Computed values

With CCSD(T)//ωB97X-D3(BJ), we obtain for the gas-phase dissociation SiMe2(NMe2)2 → SiMe(NMe2)2 + CH3 (remark: not checked against measurements) a bond cleavage energy at 0 K of 3.92 eV.

With ωB97M-V//ωB97X-D3(BJ), we obtain for H⁻ formation from gaseous SnHI<sub>2</sub> by electron-induced ion-pair dissociation, leaving a rearranged SnI<sub>2</sub>⁺ fragment (remark: not checked against measurements) a minimum energy thermochemically required for the reaction at 0 K of 9.23 eV.

Calculations on the reaction BH3(g) → BH2* + H* (dissociative adsorption) at the two atoms of one dimer (bare Si and bare Si) on clean Si0.75Ge0.25(001)-2×1 (2.41 nm² cell) with HSE06-D3(BJ)//r2SCAN+rVV10 (remark: r2SCAN+rVV10 missed its lab check on barriers; one random arrangement of the alloy) yield an activation barrier relative to the adsorbed state of 0.10 eV, an apparent barrier referenced to separated reactants of -2.03 eV and a reverse barrier height E<sub>b</sub>,rev of 0.01 eV.

Calculations on an O vacancy holding one H in amorphous Ga-Zn oxide (Ga:Zn = 2:1) (mean over sites, Fermi level at the conduction band minimum, against ½O2 and ½H2) with DD-PBE0 (remark: a learned potential made the glass; not checked against measurements) yield a formation energy in charge state +1 of 4.52 eV.